DFT results

compound & case & method & average net atomic charge (Bader) per O atom bonded to it before the recoil is applied [e] \\
\hline
initially clean α-Al$_{2}$O$_{3}$(0001) after substitution of O by 2 F (5.1 nm⁻²) & recoil ejection of AlF from the surface, kick along the outward normal to the group AlF as a whole, which has 2 Al-O and 2 Al-F bonds to the surface and whose Al lies 1.15 Å below the highest atom, 1.37 nm² cell at 0 K & r2SCAN & -1.65 \\
reconstructed clean m-HfO$_{2}$(001) surface, subsequently with O exchanged for 2 F (8.5 per nm²) & recoil ejection of HfF from the surface, kick along the outward normal to the group HfF as a whole, which has 1 Hf-O and 5 Hf-F bonds to the surface and whose Hf lies 1.57 Å below the highest atom, 1.06 nm² cell at 0 K & r2SCAN & -1.37 \\